Calculated properties

With TASK, we obtain for an O vacancy near the interface of SiO2 on Si(001) (0.3 Å into the Si from interface 1) (remark: one site in one model; one charge is only metastable; the same calculation in HSE06 missed its lab check) a (+1/0) charge transition level above the Si VBM of -2.90 eV.